First-principles data

r²SCAN gives TmMn$_6$GaSn$_5$ (space group P$\bar{6}$m2, no. 187) (remark: 4f moments left out) a net magnetic moment μ of 0.00 μB/atom. r²SCAN predicts that MnSe (space group P6422) has a theoretical density of 4.97 g/cm³ and an atomisation energy per atom of 3.71 eV per atom. Measurements on MnSe (Fm-3m) find a density of 5.45 g/cm³ and a cohesive energy of 680 kJ/mol, or 3.52 eV per atom (heats of formation). r²SCAN gives SrBi$_2$O$_4$ (space group R$\bar{3}$m, no. 166) a theoretical density of 6.88 g/cm³, a signed distance to the hull of all other phases (positive above) of 63 meV/atom and an atomisation energy per atom of 4.32 eV per atom. Measurements on SrBi2O4 (C2/m) find a density of 7.392 g/cm³ (from XRD lattice parameters). r²SCAN predicts that Fe$_2$NiIrPt (space group Cm, no. 8) has an atomic volume of 13.1 Å³/atom.